Calculated properties

Within r²SCAN, K2NaInBr4 (space group P2/m) is found to have a unit-cell edge length a of 7.867 Å, a b-axis length of 4.568 Å and a cell length c of 8.024 Å. Within HSE, SnZrGe2O7 (space group C2) is found to have a unit-cell edge length a of 7.203 Å, a b-axis length of 8.810 Å and a cell length c of 4.862 Å. Sb on the Se site (SbSe) (site 4 of 4) in MgPb7Se8 (space group C2/m) (Sb doping level: 6.25%) was studied in r²SCAN, where its unit-cell edge length a equals 28.42 Å, its b-axis length equals 4.283 Å, its cell length c equals 7.529 Å, its average distance from the impurity site to the 6 nearest atoms equals 3.065 Å and its volume change per atom equals 0.398 %. Mg on the Sn site (MgSn) in chalcopyrite ZnSnP2 (site fraction 1/10) was studied in r²SCAN, where its unit-cell edge length a equals 5.627 Å, its cell length c equals 11.37 Å, its average distance from the impurity site to the 4 nearest atoms equals 2.518 Å and its volume change per atom equals -0.425 %. Cs2PtHgBr6 (space group I4/mmm) was studied in r²SCAN, where its unit-cell edge length a equals 7.944 Å, its cell length c equals 11.18 Å, its mass density equals 5.373 g/cm³, its ⟨d_NN⟩ equals 2.775 Å and its shortest interatomic contact equals 2.460 Å. Experiment gives CoTe2 (marcasite, Pnnm) a density of 8 g/cm³ (from X-ray cell). Within r²SCAN, CoTe2 (space group C2/m) is found to have a unit-cell edge length a of 19.35 Å, a b-axis length of 3.843 Å, a cell length c of 5.311 Å, a mass density of 7.927 g/cm³, a ⟨d_NN⟩ of 2.536 Å and a β (conventional cell) of 90.17 deg. Pb5Zn5Se8Te2 (space group P1) was studied in r²SCAN, where its unit-cell edge length a equals 4.133 Å, its b-axis length equals 10.26 Å and its cell length c equals 15.31 Å. When Ti3C2Si (P63/mmc) is measured, a = 3.062 Å (hexagonal). Within GGA-PBEsol, α-Ti3C2Si is found to have a unit-cell edge length a of 3.042 Å and a cell length c of 17.58 Å. FeNi5 (space group Amm2) was studied in GGA-PBEsol, where its unit-cell edge length a equals 4.013 Å, its b-axis length equals 2.458 Å and its cell length c equals 12.80 Å. Within GGA-PBEsol, Ni substituting for Cu in PuCu2Si2 (space group I4/mmm) (1 in 10) (remark: not the ground state) is found to have a unit-cell edge length a of 3.938 Å, a cell length c of 9.836 Å, an average distance from the impurity site to the 4 nearest atoms of 2.302 Å and a volume change per atom of -0.523 %. Cu on the Ir site (CuIr) in W3Mo3RuIr (space group R3) (site fraction 1/4) was studied in r²SCAN, where its unit-cell edge length a equals 7.023 Å, its cell length c equals 8.593 Å, its average distance from the impurity site to the 12 nearest atoms equals 2.737 Å and its volume change per atom equals -0.542 %. Br on the S site (BrS) (site 2 of 2) in SrCa5S6 (space group C2/m) (site fraction 1/24) was studied in r²SCAN, where its unit-cell edge length a equals 7.055 Å, its b-axis length equals 12.22 Å, its cell length c equals 7.058 Å, its average distance from the impurity site to the 6 nearest atoms equals 3.036 Å and its volume change per atom equals 0.222 %. Within r²SCAN, Re on the Mg site (ReMg) in chalcopyrite MgSiP2 (space group I-42d) (Re doping level: 6.25%) is found to have a unit-cell edge length a of 5.675 Å, a cell length c of 10.30 Å, an average distance from the impurity site to the 4 nearest atoms of 2.325 Å and a volume change per atom of -0.609 %. Within r²SCAN, Mg6Ag5Sn (space group Immm) (remark: doubtful: the k-mesh, or the interpolation on it, may be too coarse) is found to have a unit-cell edge length a of 4.624 Å, a b-axis length of 6.978 Å and a cell length c of 14.00 Å. Sb on the Bi site (SbBi) in Sc4ZrNi2Bi (space group Fmmm) (site fraction 1/4) was studied in r²SCAN, where its unit-cell edge length a equals 9.824 Å, its b-axis length equals 9.828 Å, its cell length c equals 13.48 Å, its average distance from the impurity site to the 10 nearest atoms equals 3.092 Å and its volume change per atom equals -0.707 %. Rb2NbBr4I2 (space group I4/mmm) was studied in r²SCAN, where its unit-cell edge length a equals 7.667 Å and its cell length c equals 11.20 Å.